{"compound": "monoclinic ZrO2", "space_group": "P21/c", "system": "(010) surface, 7.9 Å film", "method": "PET-OMat-S (machine-learned potential)", "surface energy [J m⁻²]": 2.19, "lab value": "ZrO2 (monoclinic, P21/c): mean surface energy = 2.9 J/m² (surface enthalpy, hydrated surface, averaged over facets, calorimetry on nanoparticles)"}
{"compound": "scheelite-type PbWO4", "space_group": "I4_1/a, no. 88", "system": "(0 0 1) face, 8.9 Å thick film", "method": "DFT (PBEsol)", "surface energy [J m⁻²]": 0.33}
{"compound": "CaMgSi", "space_group": "Pnma", "system": "(010) surface, 6.6 Å film", "method": "PET-OMAD-S (machine-learned potential)", "surface energy [J m⁻²]": 1.05}
{"compound": "Ti2SiGe", "space_group": "C2/m", "system": "(100) surface, 8.7 Å film", "method": "DFT-LDA", "surface energy [J m⁻²]": 1.36}
{"compound": "RuIrZnSn", "space_group": "P4mm, no. 99", "system": "(1 1 0) face, 4.4 Å thick film", "method": "PET-MAD-S 1.6 (machine-learned potential)", "surface energy [J m⁻²]": 1.42}
{"compound": "rock-salt HfN", "space_group": "Fm-3m", "system": "(001) surface, 20.4 Å film", "method": "RPBE", "remark": "doubtful: it includes the strain energy of another functional's geometry", "surface energy [J m⁻²]": 1.21}
{"compound": "InAl2P3", "space_group": "Imm2, no. 44", "system": "(1 0 0) face, 4.0 Å thick film", "method": "r2SCAN meta-GGA", "surface energy [J m⁻²]": 0.74}
{"compound": "NaLiY2Se4", "space_group": "C2/m", "system": "(010) surface, 10.1 Å film", "method": "DFT (PBEsol)", "surface energy [J m⁻²]": 0.83}